## one O2 molecule on free-standing graphene with a V2 defect whose 4 edge carbons are exchanged for O, chemisorbed
r2SCAN+rVV10 results
remark: one such state, which may not be the lowest
largest displacement of an atom of the sheet: 0.50 Å
net spin moment: 0.00 μB

## one Ne atom on unsupported pristine monolayer MoTe2 in the 1H phase, at the TS for diffusion through the layer
r2SCAN+rVV10 results
largest displacement of an atom of the sheet: 0.38 Å
deformation energy of the sheet: 1.72 eV
net spin moment: 0.00 μB